DFT results

[HSE06 on r2SCAN geometries] amorphous InGaZnO4 with a low mass density of 4.75 g cm⁻³, O atom (bonded to 2 Ga and 1 Zn; 3.98 Å from the defect) at interstitial H (charge -1; as H on metal; nearest metals Ga at 1.6 Å, Zn at 2.4 Å, Ga at 3.3 Å, Zn at 3.4 Å and Zn at 3.5 Å) (remark: such values missed their lab check; a learned potential made the glass; usually not the lowest form at this charge): quadrupole coupling C_Q of ¹⁷O = 5.14 MHz
[LAK on r2SCAN geometries] amorphous In-Ga-Zn oxide (In:Ga:Zn = 4:2:3), O atom (bonded to 2 In and 2 Ga; 3.22 Å from the defect) at an O vacancy (charge 0; the missing O was bonded to 2 In and 1 Ga; nearest metals Ga at 1.4 Å, In at 1.8 Å, In at 2.3 Å, Zn at 2.7 Å and Zn at 3.4 Å) (remark: such values missed their lab check; a learned potential made the glass): quadrupole coupling C_Q of ¹⁷O = 4.26 MHz
[DFT (r2SCAN)] amorphous In-Ga-Zn oxide (In:Ga:Zn = 3:1:2), O atom (bonded to 1 In, 1 Ga and 2 Zn at 1.95 to 2.24 Å), defect-free, quenched sample 2 (remark: such values missed their lab check; a learned potential made the glass): quadrupole coupling C_Q of ¹⁷O = 1.45 MHz, field-gradient asymmetry η = 0.82
[DFT (r2SCAN)] amorphous In-Ga-Zn oxide (In:Ga:Zn = 1:3:2), O atom (neighbours Ga at 1.82 Å (which has 4 O), Ga at 1.87 Å (5 O), Zn at 2.01 Å (5 O); 3.31 Å from the defect) at an O vacancy (charge +2; the missing O was bonded to 1 In, 1 Ga and 1 Zn; nearest metals In at 2.4 Å, Zn at 2.4 Å, Ga at 3.2 Å, Ga at 3.3 Å and In at 3.4 Å) (remark: such values missed their lab check; a learned potential made the glass; includes a lasting rearrangement of the glass): quadrupole coupling C_Q of ¹⁷O = 5.72 MHz, field-gradient asymmetry η = 0.40
[DFT (r2SCAN)] non-crystalline In–Ga–Zn oxide with [In]:[Ga]:[Zn] = 1:2:1, O atom (bonded to 2 Ga and 1 Zn; 3.57 Å from the defect) at interstitial H (charge -1; as a hydroxyl; nearest metals Ga at 2.3 Å, In at 2.5 Å, Ga at 2.6 Å, In at 2.8 Å and Ga at 2.9 Å) (remark: such values missed their lab check; a learned potential made the glass; it may ionize in a larger cell; metals trap two of the electrons, and in HSE06 such forms are almost never as stable as charge +1; includes a lasting rearrangement of the glass): quadrupole coupling C_Q of ¹⁷O = 5.31 MHz, field-gradient asymmetry η = 0.71
[DFT (r2SCAN)] amorphous In-Zn oxide (In:Zn = 1:1), O atom (bonded to 3 In and 1 Zn; 3.69 Å from the defect) at an O vacancy (charge 0; the missing O was bonded to 2 In and 1 Zn; nearest metals Zn at 1.7 Å, In at 1.7 Å, In at 2.1 Å, In at 3.2 Å and In at 3.4 Å) (remark: such values missed their lab check; a learned potential made the glass; the sign means little, as η is near 1): quadrupole coupling C_Q of ¹⁷O = 1.96 MHz, field-gradient asymmetry η = 0.97
[LAK on r2SCAN geometries] amorphous In2O3 (a-In2O3), O atom (bonded to 4 In; 3.91 Å from the defect) at interstitial H (charge -1; as H on metal; nearest metals In at 1.9 Å, In at 1.9 Å, In at 2.7 Å, In at 2.7 Å and In at 3.4 Å) (remark: such values missed their lab check; a learned potential made the glass; usually not the lowest form at this charge; includes a lasting rearrangement of the glass): quadrupole coupling C_Q of ¹⁷O = -1.47 MHz
[r2SCAN with semicore states] non-crystalline In–Ga–Zn oxide with [In]:[Ga]:[Zn] = 4:1:1, O atom (bonded to 4 In at 2.17 to 2.31 Å), defect-free, quenched sample 2 (remark: such values missed their lab check; a learned potential made the glass): quadrupole coupling C_Q of ¹⁷O = -1.95 MHz
[LAK on r2SCAN geometries] a-InGaO (In:Ga = 1:1), O atom (bonded to 4 In; 2.85 Å from the defect) at an O vacancy (charge 0; the missing O was bonded to 1 In and 2 Ga; nearest metals Ga at 1.6 Å, In at 1.6 Å, Ga at 2.7 Å, Ga at 3.0 Å and In at 3.2 Å) (remark: such values missed their lab check; a learned potential made the glass): quadrupole coupling C_Q of ¹⁷O = 1.58 MHz
[HSE06 on r2SCAN geometries] amorphous In-Ga-Zn oxide (In:Ga:Zn = 5:1:3), O atom (bonded to 2 In, 1 Ga and 1 Zn; 2.82 Å from the defect) at an O vacancy holding two H (charge +2; as one H on metal and a hydroxyl; the missing O was bonded to 3 In and 1 Ga; nearest metals Ga at 1.8 Å, In at 2.3 Å, In at 2.3 Å, In at 2.3 Å and In at 3.5 Å) (remark: such values missed their lab check; a learned potential made the glass): quadrupole coupling C_Q of ¹⁷O = 2.40 MHz
[HSE06 on r2SCAN geometries] amorphous In-Ga oxide (In:Ga = 2:1), O atom (bonded to 1 In and 2 Ga at 1.85 to 2.12 Å), defect-free, quenched sample 1 (remark: such values missed their lab check; a learned potential made the glass): quadrupole coupling C_Q of ¹⁷O = 6.22 MHz
[LAK on r2SCAN geometries] a-GaZnO (Ga:Zn = 1:1), O atom (bonded to 2 Ga and 1 Zn; 2.96 Å from the defect) (the lower in coupling of 2 such) at an O vacancy holding one H (charge +1; as H on metal; the missing O was bonded to 1 Ga and 3 Zn; nearest metals Zn at 1.7 Å, Zn at 1.8 Å, Zn at 2.6 Å, Ga at 3.2 Å and Ga at 3.2 Å) (remark: such values missed their lab check; a learned potential made the glass; includes a lasting rearrangement of the glass; the sign means little, as η is near 1): quadrupole coupling C_Q of ¹⁷O = -4.93 MHz
[DFT (r2SCAN)] non-crystalline In–Ga–Zn oxide with [In]:[Ga]:[Zn] = 1:1:2, O atom (neighbours Ga at 1.84 Å (which has 4 O), Zn at 1.95 Å (4 O), Zn at 1.95 Å (4 O), Zn at 2.41 Å (4 O); 2.58 Å from the defect) at an O vacancy holding one H (charge +1; as H on metal; the missing O was bonded to 1 In and 2 Zn; nearest metals Zn at 1.8 Å, Zn at 1.9 Å, In at 2.8 Å, Zn at 2.8 Å and Zn at 3.3 Å) (remark: such values missed their lab check; a learned potential made the glass): quadrupole coupling C_Q of ¹⁷O = 3.50 MHz, field-gradient asymmetry η = 0.58